* Hf3MnIr2 [P4/mmm, tetragonal], (110) facet, film thickness 6.9 Å: HSE03 theoretical energy band gap 0.00 eV
* IrBiO4 [P21/c], (001) surface, 11.0 Å film: hybrid DFT (HSE06) theoretical energy band gap 0.00 eV
* Sc2RhZn [Fm-3m, cubic], (110) facet, film thickness 6.9 Å: hybrid DFT (HSE06) theoretical energy band gap 0.00 eV
* MgHf2Ir3 [P4/mmm], (101) surface, 15.0 Å film: HSEsol theoretical energy band gap 0.00 eV
* Bi3AsS3 [P21/m], (010) surface, 4.1 Å film: hybrid DFT (HSE06) theoretical energy band gap 1.48 eV
* Ca2RhF8 [C2/m, monoclinic], (001) facet, film thickness 8.5 Å: HSE12s theoretical energy band gap 3.01 eV
* ScRh6Ga5 [Cmmm], (010) surface, 6.4 Å film: MS0 theoretical energy band gap 0.00 eV
* Li5CuO4 [C2/m]: DFT-PBEsol (remark: doubtful: two programs disagree under PBEsol) theoretical energy band gap 0.94 eV
* MgTiIrPt [I-4m2, tetragonal], (100) facet, film thickness 8.3 Å: DFT-PBEsol theoretical energy band gap 0.00 eV
* In2GaP2As [I-4m2], (100) surface, 8.2 Å film: HSEsol theoretical energy band gap 1.62 eV
* Cu2C2N2SeS [Pm, monoclinic]: r²SCANh theoretical energy band gap 3.04 eV
* ordered InSe0.25S0.75 [P1, triclinic]: vdW-DF3-opt2 theoretical energy band gap 1.05 eV